PBEsol ΔSCF on r²SCAN+rVV10 geometries predicts that an Al atom (bonded to 3 N, and to O of the surface) of intact adsorbed Al(NMe2)3 on amorphous HfO2 bearing 6.7 OH groups per square nanometer (coverage 0.84 per nm²) (remark: its lab check passed, but had no case like this; one small patch, and a learned potential made the glass; its calibration, in a metal, may not carry over; at best metastable, as a reacted form is lower) has an Al 2p3/2 core ionization energy (relative to the vacuum level of the surface with no adsorbate, calibrated using one experimental peak) of 77.92 eV.

PBEsol ΔSCF on r²SCAN+rVV10 geometries gives an Al atom (in C2H6Al; bonded to 2 C, and to 2 O of the surface) of reacted AlMe3 (split into C2H6Al (on Al and O) and CH3 (on Al)) on hydroxylated α-Al2O3(1-102), with 4.1 terminal OH and 4.1 bridging OH per nm² (coverage 0.82 per nm²) (remark: its lab check passed, but had no case like this; its calibration, in a metal, may not carry over; other products may be lower) an Al 2p3/2 core ionization energy (relative to the vacuum level of the surface with no adsorbate, calibrated using one experimental peak) of 78.89 eV.

HSE06 ΔSCF on r²SCAN+rVV10 geometries predicts that a surface Al atom (bonded to 3 N and F; 1.8 Å below the adsorbate-free surface's top heavy atom; one of 2 alike) beside intact adsorbed H2S on partially F-terminated AlN(0001) (three F to every four top Al atoms) (coverage 1.00 per nm²) (remark: its lab check passed, but had no case like this; the slab has an unscreened polarization field; the slab's own field lowers the top's lines by roughly 0.55 eV against the substrate's; its calibration, in a metal, may not carry over; a bond of the surface opens) has an Al 2p3/2 core ionization energy (relative to the vacuum level of the surface with no adsorbate, calibrated using one experimental peak) of 80.99 eV.

PBEsol ΔSCF on r²SCAN+rVV10 geometries predicts that a surface Al atom (bonded to 8 Al, and to F of the adsorbate; 0.4 Å above the adsorbate-free surface's top heavy atom) beside reacted NF3 (split into N (on Al) and 3 × F (on Al)) on Al(111) (clean surface) (coverage 0.91 per nm²) (remark: its lab check passed, but had no case like this; other products may be lower) has an Al 2p3/2 binding energy (referenced to the Fermi level, calibrated to one measured line) of 73.18 eV and a XPS chemical shift of Al 2p3/2 from the substrate component of 0.54 eV.